Computed values

compound; system; theory; remark; result
O_i in a melt-quenched a-InGaZnO4 model, dT/dt = -3 K/ps during the quench; mean of the values at the individual sites; HSE06 (relaxed in HSE06); "a learned potential made the glass; not checked against measurements, and a related check on crystals missed"; effective correlation energy U -0.66 eV
gaseous GaMe3(PH3); name: trimethyl(phosphine)gallium; ωB97X-D3(BJ); -; "Ga-C distance (center to ligand) 1.989 Å; Ga-P distance 2.593 Å; C-Ga-C angle 118 degrees; C-Ga-P angle 97 degrees"
polar dissociation of an isolated ReO(OH) molecule to ReO⁺ and OH⁻ by electron impact; -; B2GP-PLYP-D3(BJ)//ωB97X-D3(BJ); "not checked against measurements; a ground state's spin is unsure"; thermochemical threshold energy at 0 K 12.10 eV
orthorhombic (Pca2_1) Hf0.5Zr0.5O2(001) ferroelectric capacitor with Mo(110) electrodes at zero bias; single-domain cation-ordered film of 10 cation layers, sharp interfaces, bcc Mo electrodes strained to the film lattice, P relative to cubic fluorite; r²SCAN+rVV10; "this method missed its lab check; includes any change in the interface's bonding"; "change in the electron barrier on polarization switching (pointing away from the electrode minus toward it) 0.19 eV; change in the electron barrier on polarization switching (pointing away from the electrode minus toward it, scaled to a thick film) 0.20 eV; effective screening length 0.016 Å"